DFT results

According to r²SCAN+rVV10, a bilayer of PtSSe (S-Pt-Se from the bottom) on PtSSe (Se-Pt-S from the bottom) in AcB BaC stacking (sites lettered from the bottom, anions in capitals) (remark: not checked against measurements) has an E − E(AcB CbA) of 87.45 meV per unit cell and a d_int (distance between the layers' facing atomic planes) of 3.688 Å. According to r²SCAN+rVV10, a bilayer of BiTeCl (Te-Bi-Cl from the bottom) on BiTeCl (Cl-Bi-Te from the bottom) with its upper layer shifted 7/12 of the cell's long diagonal from AcB BaC stacking (sites lettered from the bottom, anions in capitals, AcB CbA is at 1/3) (remark: not checked against measurements) has an E − E(AcB CbA) of 4.95 meV per unit cell and a d_int (distance between the layers' facing atomic planes) of 3.386 Å. At the optB86b-vdW level, a bilayer of BiTeBr (Te-Bi-Br from the bottom) on BiTeBr (Br-Bi-Te from the bottom) midway between AcB CbA and AcB AcB stacking (sites lettered from the bottom, anions in capitals) (remark: not checked against measurements; sensitive to the choice of valence shells) shows an E − E(AcB CbA) of 14.69 meV per unit cell and a d_int (distance between the layers' facing atomic planes) of 3.308 Å.